gaseous LaCl3 (name: lanthanum trichloride) was studied in ωB97X-D3(BJ), where its La-Cl distance (center to ligand) equals 2.593 Å and its Cl-La-Cl angle equals 119 degrees. Within PBE0-D3(BJ), gaseous LaCl2(NHMe) is found to have a La-Cl distance (centre to ligand) of 2.622 Å, a La-N distance (centre to ligand) of 2.198 Å, an intrinsic atomic orbital charge on the central La of 1.19 e and a Bader charge on the central La of 2.07 e. gaseous LaCl3(PH3)⁻ (doublet, anion of: trichloro(phosphine)lanthanum) was studied in ωB97X-D3(BJ), where its La-Cl distance (center to ligand) equals 2.698 Å, its La-P distance equals 3.046 Å, its smallest Cl-La-Cl angle equals 113 degrees, its largest Cl-La-Cl angle equals 118 degrees, its smallest Cl-La-P angle equals 74 degrees and its largest Cl-La-P angle equals 164 degrees. gaseous LaCl2(OiPr) (name: dichloro(isopropoxo)lanthanum) was studied in ωB97X-D3(BJ), where its La-Cl distance (center to ligand) equals 2.627 Å, its La-O distance equals 2.130 Å, its Cl-La-Cl angle equals 121 degrees, its smallest Cl-La-O angle equals 114 degrees and its largest Cl-La-O angle equals 116 degrees. Within ωB97X-D3(BJ), gaseous LaCl2(NMe2)⁺ (doublet, cation of: dichloro(dimethylamido)lanthanum) is found to have a La-Cl distance (center to ligand) of 2.529 Å, a La-N distance of 2.526 Å, a Cl-La-Cl angle of 113 degrees, a smallest Cl-La-N angle of 93 degrees and a largest Cl-La-N angle of 96 degrees.